Computed values

trigonal CrNpMoO₆ (#163) was studied in r²SCAN+U, where its site moments (Cr) equals 2.39 μB, its site moments (Np) equals 1.48 μB, its site moments (Mo) equals 1.73 μB and its site moments (O) equals -0.07 μB.
monoclinic Rb₂LiPuBr₆ (#14) was studied in r²SCAN+U, where its site moments (Pu) equals 4.80 μB.
TiCrGe (P-62m) was studied in r2SCAN, where its site moments (Ti) equals -0.71 μB and its site moments (Cr) equals 2.46 μB.
tetragonal CeMnPuO₆ (#102) was studied in r²SCAN+U, where its site moments (Ce) equals 0.07 μB, its site moments (Mn) equals 3.38 μB and its site moments (Pu) equals 2.81 μB.